A nearest-neighbor H$_{i}$–Ga$_{As}$ pair in gallium monoarsenide (GaAs) (spin-1/2 center with charge 0, near-Cs symmetry) was studied in HSE06, where its total arsenic spin population equals 0.37 electrons, its total gallium spin population equals 0.58 electrons and its total hydrogen spin population equals 0.05 electrons.